At the r2SCAN level, the (001) surface of Zn5SeS4 (I-4m2) (ending in half a plane of Zn over S, Zn, S, Zn and Se, from the bulk band edges) shows an electron affinity χ of 3.29 eV.

According to r²SCAN+rVV10, tetragonal PbSnTe2(110) (P4/mmm) (PbSnTe2 termination above PbSnTe2, from the bulk band edges) has an electron affinity χ of 3.90 eV.

At the r²SCAN+rVV10 level, tetragonal AgAl5Se8(001) (P-42m) (a half-occupied layer of Ag termination above 2 Se, from the bulk band edges) shows an electron affinity χ of 3.53 eV.

At the HSE06 level, the (011) surface plane of orthorhombic Al2(B3O7)(OH) (Pnma) (Al termination above H, from the bulk band edges) shows an electron affinity χ of 2.32 eV.